| formula | space group | case | functional | remark | ionization potential [eV] |
|---|---|---|---|---|---|
| MgO3Sn2 | Pmmn, orthorhombic | two-dimensional structure, 1 layer | r²SCAN+D3(BJ) | - | 5.48 |
| F7RbTl2 | Cmmm, orthorhombic | (100) surface plane, 13.8 Å film | N12 | - | 8.70 |
| Pt2S6Zr | C2/m, monoclinic | two-dimensional structure, 1 layer | r²SCAN+D3(BJ) | - | 6.35 |
| CdPb2S3 | Immm, orthorhombic | (100) surface plane, 8.0 Å film | WC | - | 4.68 |
| BaCuFS | - | (100) slab, about 8 Å thick | GGA-PBEsol | - | 3.60 |
| GaNbO4 | P2/c | (010) surface, 16.7 Å film | r²SCAN+D3(BJ)-ATM | - | 7.74 |
| Mn2CoO6 | P-31m | sheet, 1 layer | rev-vdW-DF2+SOC | doubtful: the run may have ended in a false, metastable or unconverged electronic or spin state | 7.85 |
| Lu2O5Zr | - | (001) slab, about 11 Å thick (on the ordered crystal's own axes), with La for the outermost Lu | HSE06 | - | 3.84 |
| KSbZn | P-6m2, hexagonal | (11-20) surface plane, 9.0 Å film | r²SCAN+SOC | - | 3.72 |
| As2K3Na2Rb | P3m1, trigonal | (11-20) surface plane, 13.3 Å film | r²SCAN+rVV10 | - | 2.82 |
| GaMoO4 | I41md, tetragonal | (110) surface plane, 4.6 Å film | HSE06 | - | 5.85 |
| Si2Se | - | sheet | HSE06 | - | 5.21 |